When monoclinic PtSTe3Ti (space group Pm) is calculated with vdW-DF2, the density of states within about 0.2 eV of the Fermi level is 0.188 states/eV per atom.
When Ti4AgAl3 (space group I4/mmm) is calculated with r2SCAN+D3(BJ)-ATM, the density of states within about 0.2 eV of the Fermi level is 0.825 states/eV per atom.
We ran AM05 on ZrNi5As (space group P4/mmm) and found that its density of states within about 0.2 eV of the Fermi level is 0.477 states/eV per atom.
We ran WC on WC-type molybdenum phosphide (+1% biaxial strain in the (0001) plane) and found that its density of states within about 0.2 eV of the Fermi level is 0.417 states/eV per atom, its mean Fermi velocity is 5.889 10⁵ m/s, its energy relative to the unstrained cell is 3.486 meV/atom and its mean in-plane stress, positive in tension is 3.645 GPa.
When B19′ NiTi (+2% uniaxial strain along [100], other dimensions held) is calculated with r2SCAN, the density of states within about 0.2 eV of the Fermi level is 0.559 states/eV per atom, the mean Fermi velocity is 2.652 10⁵ m/s, the energy relative to the unstrained cell is 3.789 meV/atom and the uniaxial stress, positive in tension is 4.126 GPa.
We ran BLYP on trigonal HfIr2Sc2 (space group P-3m1) and found that its density of states within about 0.2 eV of the Fermi level is 0.616 states/eV per atom.
When tetragonal Au4Ti (space group I4/m) (-1.5% uniaxial strain along [100]) is calculated with WC, the density of states within about 0.2 eV of the Fermi level is 0.711 states/eV per atom.
We ran HSE06 on trigonal Al2In2LaY (space group P-3m1) and found that its density of states within about 0.2 eV of the Fermi level is 0.398 states/eV per atom.
We ran HSE06 on tetragonal Ga5N4Sb (space group I-4m2) (remark: doubtful) and found that its density of states within about 0.2 eV of the Fermi level is 0.154 states/eV per atom.
When TiNb2Mo3 (space group Cmm2) (+2.4% biaxial strain in the (100) plane) is calculated with LDA, the density of states within about 0.2 eV of the Fermi level is 1.085 states/eV per atom.
When Pd2Cd5Cu (space group Cmmm) (on the lattice of Pd2Cd5Au) is calculated with vdW-DF3-opt1, the density of states within about 0.2 eV of the Fermi level is 0.335 states/eV per atom.
We ran r2SCAN+SOC on tetragonal LaRh2Zn4 (space group I4/mmm) and found that its density of states within about 0.2 eV of the Fermi level is 0.506 states/eV per atom.
When CuSbF6 (space group R-3) is calculated with TASK, the density of states within about 0.2 eV of the Fermi level is 0.341 states/eV per atom and the largest spin moment on one atom is 0.077 μB.
When hexagonal Cu3O (space group P6322) is calculated with PBEsol, the density of states within about 0.2 eV of the Fermi level is 0.179 states/eV per atom.
We ran HSE06 on Ti2Ag2C (space group R-3m) and found that its density of states within about 0.2 eV of the Fermi level is 0.298 states/eV per atom.
We ran optPBE-vdW on hexagonal diyttrium carbide (space group P63/mmc) and found that its density of states within about 0.2 eV of the Fermi level is 0.961 states/eV per atom and its energy relative to the R-3m structure is 40.21 meV/atom.
We ran LDA on orthorhombic AgHf (space group Pmma) and found that its density of states within about 0.2 eV of the Fermi level is 0.982 states/eV per atom and its mean Fermi velocity is 3.437 10⁵ m/s.
We ran PBEsol on GeSiC (space group Imm2) (+3% uniaxial strain along [100], other dimensions held) and found that its density of states within about 0.2 eV of the Fermi level is 0.069 states/eV per atom, its energy relative to the unstrained cell is 8.624 meV/atom and its uniaxial stress, positive in tension is 6.860 GPa.
When orthorhombic BaO2Rh (space group Cmcm) is calculated with mBEEF, the density of states within about 0.2 eV of the Fermi level is 0.444 states/eV per atom.
We ran PBEsol on Rh5Al (space group P4/mmm) and found that its density of states within about 0.2 eV of the Fermi level is 1.080 states/eV per atom, its Drude plasma energy (mean over directions) is 6.161 eV, its Drude plasma energy (in the basal plane) is 6.747 eV, its resistivity times mean free path, ρλ (mean over directions) is 6.162 10⁻¹⁶ Ω m², its resistivity times mean free path, ρλ (in the basal plane) is 5.133 10⁻¹⁶ Ω m² and its resistivity times mean free path, ρλ (along c) is 10.29 10⁻¹⁶ Ω m².
We ran optB88-vdW on orthorhombic BaIrRh (space group Imma) and found that its density of states within about 0.2 eV of the Fermi level is 1.173 states/eV per atom.
We ran LDA on Sn2SiC (space group P3m1) (+1% uniaxial strain along [0001]) and found that its density of states within about 0.2 eV of the Fermi level is 0.199 states/eV per atom and its mean Fermi velocity is 3.695 10⁵ m/s.
When tetragonal HfInZn (space group I4mm) is calculated with PBEsol, the density of states within about 0.2 eV of the Fermi level is 0.513 states/eV per atom, the mean Fermi velocity is 5.321 10⁵ m/s, the Drude plasma energy (mean over directions) is 4.976 eV, the Drude plasma energy (in the basal plane) is 5.601 eV, the Drude plasma energy (along c) is 3.397 eV and the resistivity times mean free path, ρλ (mean over directions) is 12.44 10⁻¹⁶ Ω m².
When Zn5S2Se3 (space group R-3m) is calculated with r2SCAN+SOC, the density of states within about 0.2 eV of the Fermi level is 0.161 states/eV per atom.
We ran LDA on HfTa2 (space group P-6m2) and found that its density of states within about 0.2 eV of the Fermi level is 1.173 states/eV per atom and its mean Fermi velocity is 3.528 10⁵ m/s.
When cubic CdNi4Yb (space group F-43m) is calculated with rev-vdW-DF2, the density of states within about 0.2 eV of the Fermi level is 1.192 states/eV per atom.
We ran LAK on tetragonal Ru4Sc3V (space group P4/mmm) and found that its density of states within about 0.2 eV of the Fermi level is 0.425 states/eV per atom.
When rhombohedral Al4As3BBi2 (space group R3m) (on the lattice of Al4BAs3Sb2) is calculated with LDA, the density of states within about 0.2 eV of the Fermi level is 0.075 states/eV per atom.
We ran AM05 on CsCl-type CoGa and found that its density of states within about 0.2 eV of the Fermi level is 0.699 states/eV per atom and its mean Fermi velocity is 2.699 10⁵ m/s.
We ran r2SCAN+rVV10 on orthorhombic AlCu2Ni (space group Pmm2) (on the lattice of IrNiCu2) and found that its density of states within about 0.2 eV of the Fermi level is 0.413 states/eV per atom and its mean Fermi velocity is 5.861 10⁵ m/s.
When tetragonal Fe2MnPt (space group I4/mmm) is calculated with PBEsol+SOC (remark: not the ground state), the density of states within about 0.2 eV of the Fermi level is 0.941 states/eV per atom, the largest spin moment on one atom is 3.083 μB and the largest orbital moment on one atom, in size is 0.075 μB.
We ran r2SCAN on tetragonal MoRuTaV (space group P4mm) (+0.5% biaxial strain in the (100) plane) and found that its density of states within about 0.2 eV of the Fermi level is 0.378 states/eV per atom, its mean Fermi velocity is 3.962 10⁵ m/s, its energy relative to the unstrained cell is 1.233 meV/atom and its mean in-plane stress, positive in tension is 2.535 GPa.